Computed values

* Zr3CN2 in P-3m1: r2SCAN meta-GGA density 7.00 g/cm³, energy above competing phases 14 meV/atom, cohesive energy 7.37 eV/atom, states at Fermi level 0.30 per eV per atom
* Nb2Te in P4/nmm: rev-vdW-DF2 density 8.08 g/cm³, energy above competing phases 8 meV/atom, states at Fermi level 0.86 per eV per atom
* K2CuCl5 in I4mm: optB86b-vdW density 2.54 g/cm³, energy above competing phases 28 meV/atom
* intermetallic ZrNbCu in P4/nmm: r2SCAN meta-GGA density 7.83 g/cm³, energy above competing phases 34 meV/atom, cohesive energy 5.41 eV/atom, states at Fermi level 0.84 per eV per atom
* zirconium iridium nitride Zr3IrN in Cmcm: r2SCAN+rVV10 density 9.48 g/cm³, energy above competing phases -14 meV/atom, cohesive energy 7.36 eV/atom, states at Fermi level 0.49 per eV per atom
* barium palladium silicide BaPdSi3 in I4mm: r2SCAN meta-GGA density 5.46 g/cm³, energy above competing phases 30 meV/atom, cohesive energy 4.52 eV/atom, states at Fermi level 0.35 per eV per atom
* barium metasilicate (BaSiO3) in P2_12_12_1: r2SCAN meta-GGA density 4.41 g/cm³, energy above competing phases 15 meV/atom, cohesive energy 6.27 eV/atom; vs lab value: density 4.399 g/cm³ (orthorhombic, 298 K)
* Ta3Zn2N in P4132: r2SCAN meta-GGA density 13.61 g/cm³, energy above competing phases 14 meV/atom, cohesive energy 5.88 eV/atom, states at Fermi level 0.16 per eV per atom
* strontium magnesium hydride Sr2MgH6 in P-3: r2SCAN+rVV10 density 3.15 g/cm³, energy above competing phases -2 meV/atom, cohesive energy 2.76 eV/atom
* iron gallium titanium oxide Fe6GaTi5O18 in P1: r2SCAN+U density 4.92 g/cm³, energy above competing phases 15 meV/atom
* GeAs3Se6 in R3: rev-vdW-DF2 density 4.76 g/cm³, energy above competing phases 94 meV/atom, states at Fermi level 0.41 per eV per atom
* Sr4Cu3Si in Pmm2: r2SCAN+rVV10 density 4.26 g/cm³, energy above competing phases 59 meV/atom, cohesive energy 3.27 eV/atom